| formula | space group | case | functional | remark | surface energy γ [J/m2] |
|---|---|---|---|---|---|
| SrMg4 | I4/m | (110) surface, 10.2 Å film | r²SCAN | - | 0.7 |
| Mo₃W₂Ta₄ | P3̄m1, no. 164 | (101̄0) face, 11.7 Å thick layer | SevenNet-l3i5 (machine-learned potential) | - | 3.3 |
| Sn₅Se₆ | C2/m, no. 12 | (010) face, 18.4 Å thick layer | r²SCAN | - | 0.4 |
| Zn₄CuHf₅ | P4/mmm, no. 123 | (101) face, 9.5 Å thick layer | DFT-LDA | doubtful: it includes the strain energy of another functional's geometry | 2.6 |